r2SCAN run on CsC8 (cesium graphite) (P6/mmm) finished: superconducting Tc (mu* = 0.10) = 0.72 K, superconducting Tc (mu* = 0.16) = 0.00 K
PBEsol+SOC run on Li2PtIn (F-43m) finished: superconducting Tc (mu* = 0.10) = 0.33 K, superconducting Tc (mu* = 0.16) = 0.00 K
r2SCAN run on LaRu3B2 (P6/mmm) finished: superconducting Tc (mu* = 0.10) = 4.7 K, superconducting Tc (mu* = 0.16) = 2.4 K
r2SCAN run on MgPdAgIn (F-43m) finished: superconducting Tc (mu* = 0.10) = 0.12 K, superconducting Tc (mu* = 0.16) = 0.00 K
r2SCAN run on TaMoC (P4/nmm) finished: superconducting Tc (mu* = 0.10) = 19 K, superconducting Tc (mu* = 0.16) = 14 K
r2SCAN run on VB3 (C2/m) finished: superconducting Tc (mu* = 0.10) = 0.00 K, superconducting Tc (mu* = 0.16) = 0.00 K
r2SCAN run on BaPd5 (P6/mmm) finished: superconducting Tc (mu* = 0.10) = 0.32 K, superconducting Tc (mu* = 0.16) = 0.00 K
r2SCAN run on TiP-type zirconium monophosphide finished: superconducting Tc (mu* = 0.10) = 0.00 K, superconducting Tc (mu* = 0.16) = 0.00 K
PBEsol+SOC run on L1₀-ordered AgAu finished: superconducting Tc (mu* = 0.10) = 0.00 K, superconducting Tc (mu* = 0.16) = 0.00 K
PBEsol+SOC run on SrMg2Pt (Cmcm) finished: superconducting Tc (mu* = 0.10) = 0.00 K, superconducting Tc (mu* = 0.16) = 0.00 K
r2SCAN run on Pt2Ge (I4/mmm) finished: superconducting Tc (mu* = 0.10) = 0.00 K, superconducting Tc (mu* = 0.16) = 0.00 K
r2SCAN run on CaRhSn2 (Cmcm) finished: superconducting Tc (mu* = 0.10) = 0.00 K, superconducting Tc (mu* = 0.16) = 0.00 K
r2SCAN run on Zr6AuIn (Pm-3) finished: superconducting Tc (mu* = 0.10) = 1.2 K, superconducting Tc (mu* = 0.16) = 0.24 K
r2SCAN run on Ta3W (P4/mmm) finished: superconducting Tc (mu* = 0.10) = 5.3 K, superconducting Tc (mu* = 0.16) = 2.7 K
r2SCAN run on PaPt3 (P6_3/mmc) finished: superconducting Tc (mu* = 0.10) = 0.00 K, superconducting Tc (mu* = 0.16) = 0.00 K
PBEsol run on Ti5P3 (Pnma) finished: superconducting Tc (mu* = 0.10) = 4.1 K, superconducting Tc (mu* = 0.16) = 1.6 K
r2SCAN run on Y3Co3Si7 (Amm2) finished: superconducting Tc (mu* = 0.10) = 6.9 K, superconducting Tc (mu* = 0.16) = 4.0 K
PBEsol+SOC run on ThSe (thorium monoselenide) (Fm-3m) finished: superconducting Tc (mu* = 0.10) = 0.00 K, superconducting Tc (mu* = 0.16) = 0.00 K
r2SCAN run on BaIn4 (I4/mmm) finished: superconducting Tc (mu* = 0.10) = 0.00 K, superconducting Tc (mu* = 0.16) = 0.00 K
r2SCAN run on Sc2PtAuGe2 (P3m1) finished: superconducting Tc (mu* = 0.10) = 0.00 K, superconducting Tc (mu* = 0.16) = 0.00 K
PBEsol run on Ba4Nb14O23 (Cmmm) finished: superconducting Tc (mu* = 0.10) = 0.30 K, superconducting Tc (mu* = 0.16) = 0.00 K
PBEsol+SOC run on Hf2Si (dihafnium silicide) (I4/mcm) finished: superconducting Tc (mu* = 0.10) = 0.00 K, superconducting Tc (mu* = 0.16) = 0.00 K
r2SCAN run on LiRh2Si2 (P4/mbm) finished: superconducting Tc (mu* = 0.10) = 0.38 K, superconducting Tc (mu* = 0.16) = 0.00 K
r2SCAN run on La2Cu2GeSi (P-6m2) finished: superconducting Tc (mu* = 0.10) = 0.00 K, superconducting Tc (mu* = 0.16) = 0.00 K
r2SCAN run on Sr3Zn2Ge4 (C2/m) finished: superconducting Tc (mu* = 0.10) = 0.33 K, superconducting Tc (mu* = 0.16) = 0.00 K
PBEsol+SOC run on W3Mo (I4/mmm) finished: superconducting Tc (mu* = 0.10) = 0.00 K, superconducting Tc (mu* = 0.16) = 0.00 K
PBEsol+SOC run on BaPtAs2 (Cmcm) finished: superconducting Tc (mu* = 0.10) = 1.6 K, superconducting Tc (mu* = 0.16) = 0.50 K
r2SCAN run on TiW3 (P4/mmm) finished: superconducting Tc (mu* = 0.10) = 1.7 K, superconducting Tc (mu* = 0.16) = 0.43 K
PBEsol run on Ca3Rh2Ga3 (Pnma) finished: superconducting Tc (mu* = 0.10) = 0.51 K, superconducting Tc (mu* = 0.16) = 0.00 K
PBEsol+SOC run on half-Heusler MgPdSb (F-43m) finished: superconducting Tc (mu* = 0.10) = 0.17 K, superconducting Tc (mu* = 0.16) = 0.00 K
r2SCAN run on Pt2SnSi2 (P63/mmc) finished: superconducting Tc (mu* = 0.10) = 0.62 K, superconducting Tc (mu* = 0.16) = 0.10 K
r2SCAN run on half-Heusler ZrRuSb finished: superconducting Tc (mu* = 0.10) = 9.2 K, superconducting Tc (mu* = 0.16) = 5.7 K